Simulation summary

CCHCHCHCHC/C54-TiSi2(131) (Si/Ti-terminated, axis convention a < b < c); RPBE//rev-vdW-DF2 (remark: the same calculation in rev-vdW-DF2 missed its lab check); formation energy (against CH4(g) and H2(g)): 8.35 eV
m-HfO2, Ti–Mg complex (Ti_Hf–Mg_Hf), total magnetization (μB): 0 for q = 0, 1 for q = -1, metastable minimum for q = 0; DD-r²SCAN + one-dimensional multiphonon theory with HSE06 coupling (remark: may be a broken-symmetry spin state; one charge is never the lowest (negative U); the carrier changes its orbital on the way; the host also self-traps holes; from an extrapolated curve; near or past the s-wave limit, so it only shows fast capture; such values missed their lab check badly, and real capture can be far faster); direct multiphonon capture cross-section at 300 K (hole capture at charge -1): 1.1e-12 cm²
cubic Y2O3, Bi atom occupying an Y lattice site, 6-coordinate Y site, mean Y–O bond length 2.28 Å, spin-only moments 0 μB (charge 0) and 1 μB (charge -1); HSE06 (remark: one charge is never the lowest (negative U); the host also self-traps holes; such energies were too low in their lab check); vertical emission energy if radiative (hole capture at charge -1): 3.43 eV
anatase TiO2 in I4_1/amd, No. 141, F–Al complex (F_O–Al_Ti), charge +1, spin 1/2, about C1 symmetry, nucleus: Al with 5 O at 1.84 to 1.94 Å and 1 F at 1.90 Å, part of the defect, 1.94 Å from the atom with the most spin; r²SCAN on HSE06 geometries (remark: a lower, rearranged state exists; the sign means little, as η is near 1); quadrupole coupling eQVzz/h of ²⁷Al: -3.12 MHz
Hf(NMe2)4 adsorbed on bare WC(0001), ending in W, coverage 1.14 × 10¹⁴ cm⁻², molecular state; r²SCAN+rVV10 (remark: at best metastable, as a reacted form is lower in r2SCAN+rVV10); shortest bond from adsorbate N to surface W: 2.34 Å; largest change in Hf-N bond length on adsorption: 0.107 Å; largest change in C-H bond length on adsorption: 0.019 Å; largest change in C-N bond length on adsorption: 0.018 Å
CaF2 in Fm-3m, No. 225, Rh atom occupying a Ca lattice site; DD-RSH-CAM (remark: less sure for a partly filled d or f shell; the carriers may be the host's own; a charge may not be stable; the host's gap may be too wide); transition level above valence band (+3/+2): 2.25 eV; transition level below conduction band (+3/+2): 11.10 eV
InGaZnO4 in the amorphous phase, O atom (neighbours Ga at 1.89 Å (which has 3 O), Zn at 1.99 Å (4 O), Zn at 2.04 Å (4 O), In at 2.25 Å (5 O); 2.82 Å from the defect) at an O vacancy holding one H (charge 0; as H on metal; the missing O was bonded to 1 In, 1 Ga and 2 Zn; nearest metals Ga at 2.0 Å, Zn at 2.2 Å, In at 2.3 Å, Zn at 2.4 Å and In at 3.5 Å); HSE06 on r²SCAN geometries (remark: a learned potential made the glass; it may ionize in a larger cell; this form is never the stable one in HSE06); net s spin on the atom (in its PAW sphere): 0.016 electrons; net p spin on the atom (in its PAW sphere): 0.055 electrons
initially clean Cu(111) with 9.1 F atoms added per nm², recoil ejection of Cu from the surface, surface-normal outward recoil, Er = 5.908 eV, Cu with 9 Cu-Cu / 2 Cu-F bonds to the surface, 1.33 Å below the topmost atom, lateral cell 0.66 nm², 0 K, one trajectory; r²SCAN molecular dynamics (remark: may be off, as the trajectory didn't conserve energy well); greatest force pulling the Cu back: 2.00 eV/Å; rise of the Cu at the greatest force: 0.75 Å; angle of its flight from the normal (as the Cu comes clear): 12 degrees; kinetic energy of its lateral motion (as the Cu comes clear): 0.03 eV; kinetic energy of the slab (as the Cu comes clear): 0.56 eV; largest displacement in the slab (as the Cu comes clear): 0.46 Å
monoclinic Ga2O3, Si–Mg complex (Si_Ga–Mg_Ga), charge state 0, at two Ga sites coordinated by 6 O at 1.94–2.07 Å and 4 O at 1.84–1.87 Å, respectively; r2SCAN (remark: such values missed their lab check); initial-state O 1s binding-energy shift from the perfect crystal (one atom 3.1 Å from the defect's centre): -0.76 eV; initial-state O 1s binding-energy shift from the perfect crystal (one atom 3.2 Å from the defect's centre): -0.50 eV; initial-state O 1s binding-energy shift from the perfect crystal (one atom 3.6 Å from the defect's centre): -0.58 eV
amorphous SiO2 with 4.1 F per nm², etch step (*O)2SiF2 + HF(g) → (*O)SiF3 + *OH (HF breaking the Si-O back bond; once the site has reacted with 1 HF), at the Si that starts bonded to F at 1.56, F at 1.57, O at 1.60 and O at 1.60 Å, whose 1.60 Å bond breaks, 1.45 nm² cell; r²SCAN+rVV10 (remark: one patch of a glass that a learned potential made; one site of one small amorphous model; the surface is metastable, as it has a lower form); change in the cell's outward dipole (at the transition state, from the surface before the step): -0.02 e Å; change in the cell's outward dipole (with the products adsorbed, from the surface before the step): 0.10 e Å
SiC in F-43m, No. 216, (111) biaxial tension, equal in-plane strains, zero out-of-plane normal stress; r2SCAN (remark: on a k-mesh that may miss the band edges); theoretical band gap (at 22% biaxial strain): 0.72 eV; theoretical band gap (at 24% biaxial strain): 0.44 eV; theoretical band gap (at 26% biaxial strain): 0.18 eV
β-Si3N4(10-10) with 4.5 NH2 and 4.5 NH per nm², band of the N-H stretch of weakly hydrogen-bonded NH bonded to two Si (3 modes per cell) at the reacting site after the step N-H* + HfCl4 → N-HfCl3* + HCl, 1.3 nm² cell; rev-vdW-DF2 (remark: such values missed their lab check in r2SCAN+rVV10; the product may have lower forms); harmonic wavenumber (intensity-weighted mean): 3379 cm-1
H2 dissociation (H2* → 2 H*) on Rh(111) with 7.9 preadsorbed NH per nm², surface cell area 1.01 nm²; RPBE//rev-vdW-DF2 (remark: the layer rearranges into a higher form than its reference, and a lower one may exist; it binds differently on the clean surface); energy of the transition state less that on the clean surface, both relative to the gas: 0.88 eV
amorphous indium gallium oxide with an atomic In:Ga ratio of 1:1, O atom (bonded to 4 In; to 3 In without the defect; 3.20 Å from the defect) at an O vacancy (charge +2; the missing O was bonded to 2 In and 1 Ga; nearest metals In at 1.9 Å, In at 2.3 Å, Ga at 2.6 Å, Ga at 3.1 Å and In at 3.2 Å); r2SCAN (remark: not checked against measurements; a learned potential made the glass; without the cell's charged background, about 0.2 eV higher per unit of positive charge; with the core hole its sign may differ); initial-state O 1s binding-energy shift (relative to its element's mean in the defect-free film): 0.11 eV; initial-state O 1s binding-energy shift (relative to the same atom without the defect): 0.40 eV
subsurface interstitial O under the Ru(10-10) surface, the most weakly bound atom of an adsorbed layer of 4.3 O atoms/nm² (3 per cell), with the others left on the surface, most stable site 2.15 to 4.3 Å deep; rev-vdW-DF2; height of O above the clean surface's top atoms: -2.99 Å; distance from O to the nearest Ru: 1.89 Å; distance from O to the nearest other O of the layer: 5.85 Å; Bader charge of O: -0.92 e
oxygen-deficient Hf0.5Zr0.5O2 in the antipolar Pbca phase, with 3.12% of oxygen sites empty and no charge compensation, in-plane cell vectors of the polar phase's (111) plane scaled by 0% biaxial strain, own orientation of lowest energy, one special quasi-random Hf16Zr16O62 cell; HSE06 on r²SCAN+rVV10 geometries (remark: not checked against measurements); theoretical band gap (counting any defect levels): 2.43 eV
dissociation of adsorbed MoO2Cl2 into adsorbed MoO2Cl and Cl on Al-precovered Mo(110) (14.3 Al atoms per nm²), surface cell area 1.12 nm²; RPBE//rev-vdW-DF2 (remark: it may split as it lands); activation barrier from the adsorbed reactant: 0.28 eV
MoP in P-6m2, No. 187, substrate-free layer, 0.84 nm thick, parallel to the (10-10) plane, [1-210] transport at 300 K, asymmetrically terminated film of 6 atomic planes, P-terminated top side decorated with ordered O adatoms at an areal density of 9.7 nm⁻²; PBEsol + non-self-consistent spin-orbit coupling on rescaled r²SCAN geometries (remark: not checked against measurements); ballistic conductance per width (Fermi level shifted by -0.2 eV): 5.65 G₀/nm; ballistic conductance per width (Fermi level shifted by -0.1 eV): 5.97 G₀/nm; ballistic conductance per width (Fermi level shifted by +0.1 eV): 6.01 G₀/nm; ballistic conductance per width (Fermi level shifted by +0.2 eV): 5.74 G₀/nm
clausthalite (PbSe), Mg interstitial defect, Δμi = 0 for all elements, relative to the elemental phases; rev-vdW-DF2 with HSE06 band edges (remark: a lower state may be missing; not checked against measurements); formation energy with Fermi level in mid gap: -0.39 eV; most stable charge with Fermi level in mid gap: 2 e
a 2-atom Sn cluster on bare GaAs(110), lowest form found, unreacted with the surface; rev-vdW-DF2 (remark: the same calculation in r2SCAN+rVV10 missed its lab check); binding energy per atom against isolated adatoms (positive if bound): 0.18 eV; energy to detach one atom as an isolated adatom: 0.37 eV
solid Fe(C8H7F3NOS)2 (C8H7F3NOS has SMILES Cc1nc(C=C([O-])C(F)(F)F)sc1C), molecular crystal, space group C2/c, 4 formula units per primitive cell; rev-vdW-DF2; density: 1.776 g/cm³; lattice constant along the unique axis: 17.338 Å; lowest optical phonon wavenumber at Γ: 15 cm-1
the reaction SiH3CH3* → CH3* + SiH3* on Si-terminated tetragonal MoSi2(112) precovered with 19.4 Mo per nm², 1.24 nm² cell; harmonic transition-state theory on optB88-vdW//rev-vdW-DF2 (remark: the same calculation in rev-vdW-DF2 missed its lab check on clean surfaces' barriers); log10 of the reaction probability per collision from the gas (300 °C): 0.0
C in Fd-3m, Mg on C's site next to a vacancy of C, charge -2, spin 1, about D3d symmetry; PBEsol on HSE06 geometries; net spin on all the C atoms: 1.93 electrons; net spin on all the Mg atoms: 0.07 electrons
Al3Ti in I4/mmm, No. 139, free-standing [100] NW (diameter 1.02 nm), tI8 D0₂₂ lattice, 20 atoms per period, as Al15Ti5, at 300 K, current parallel to the wire; RPBE on rescaled r²SCAN geometries (remark: not checked against measurements; functionals differ widely on its moments); ballistic conductance: 3.35 G₀; ballistic conductance per cross-sectional area: 0.310 ×10¹⁵ S/m²; ratio to the bulk's ballistic conductance per area: 0.577; ratio to the bulk's conductivity (at the same constant relaxation time): 0.303; share of the ballistic conductance in the majority spin channel: 44 %
amorphous 5:1:3 indium-gallium-zinc oxide, O atom (bonded to 3 In and 1 Zn; 3.56 Å from the defect) at interstitial H (charge -1; as H on metal; nearest metals In at 2.0 Å, In at 2.0 Å, Zn at 2.6 Å, Zn at 3.0 Å and Ga at 3.2 Å); r2SCAN (remark: not checked against measurements; a learned potential made the glass; usually not the lowest form at this charge; without the cell's charged background, about 0.2 eV higher per unit of positive charge; with the core hole its sign may differ); initial-state O 1s binding-energy shift (relative to its element's mean in the defect-free film): -0.09 eV; initial-state O 1s binding-energy shift (relative to the same atom without the defect): -0.04 eV
reaction Si2H6* → SiH3SiH2* + H* on Si-terminated CoSi2(111) precovered with 3.4 acac per nm², 1.49 nm² cell, acac: acetylacetonate; RPBE//rev-vdW-DF2 (remark: the layer has a lower arrangement that the search missed; the surface itself rearranges; the layer rearranges into a higher form than its reference, and a lower one may exist); energy of the transition state relative to the gas-phase reactant: 2.61 eV
amorphous In-Ga-Zn oxide (In:Ga:Zn = 2:3:1), O atom (bonded to 1 In and 2 Ga; 3.59 Å from the defect) at an O vacancy (charge +2; the missing O was bonded to 2 In, 1 Ga and 1 Zn; nearest metals In at 2.3 Å, Zn at 2.3 Å, In at 2.9 Å, Ga at 2.9 Å and Ga at 3.4 Å); LAK on r²SCAN geometries (remark: such values missed their lab check; a learned potential made the glass); quadrupole coupling C_Q of ¹⁷O: 5.60 MHz
hexagonal La2O3 in P-3m1, No. 164, vacancy–Hf complex (V_La–Hf_La), charge +1, spin 1/2, about C1 symmetry, nucleus: O with 1 O at 1.33 Å and 2 La at 2.63 to 2.79 Å, part of the defect and with the most spin; HSE06 (remark: a lower, rearranged state exists); net p spin on the atom (in its PAW sphere): 0.468 electrons
Ag in Fm-3m, No. 225, rhenium on a silver site at a coherent twin boundary (CTB) on (111); RPBE on r²SCAN geometries (remark: not checked against measurements); segregation energy (on the site nearest the fault plane, negative if bound): 0.047 eV; segregation energy (on the lowest site near the fault, negative if bound): 0.012 eV
Co in P6_3/mmc, No. 194, random distribution of interstitial boron, 3.1 defects per 100 lattice sites, initialized ferromagnetically, no phonons, orientationally averaged, Mott two-current model without spin mixing; PBEsol + Kubo-Greenwood (remark: not checked against measurements; the extrapolation to zero broadening is over 20% unsure; spin mixing could raise it; functionals differ widely on it); residual resistivity: 9.7 μΩ cm; residual resistivity per defect concentration: 3.1 μΩ cm per % of sites
amorphous In-Ga oxide (In:Ga = 2:1), O atom (bonded to 4 In; 3.41 Å from the defect) at an O vacancy (charge +2; the missing O was bonded to 2 In and 1 Ga; nearest metals In at 2.0 Å, In at 2.1 Å, Ga at 2.4 Å, In at 2.9 Å and Ga at 3.4 Å); r2SCAN (remark: not checked against measurements; a learned potential made the glass; includes a lasting rearrangement of the glass; without the cell's charged background, about 0.2 eV higher per unit of positive charge; with the core hole its sign may differ); initial-state O 1s binding-energy shift (relative to its element's mean in the defect-free film): -0.27 eV; initial-state O 1s binding-energy shift (relative to the same atom without the defect): 0.02 eV
Ta-terminated (0001) face of θ-TaN, ordered monolayer of the phosphonic acid C4H11O3P (R-PO(OH)2 → RPO3H* + ½ H2, R = butyl); BEEF-vdW on rev-vdW-DF2 geometries (remark: not checked against measurements; the uncoated surface has a lower, rebuilt form; a small difference, which magnifies errors; at one density or more, a head's P has sunk onto the metal, so it's no plain phosphonate; at one density or more, a proton has passed between the heads, so the equation gives their average form); reaction energy per added molecule (on going from 3.84 to 4.48 per nm², negative if favourable): -2.5 eV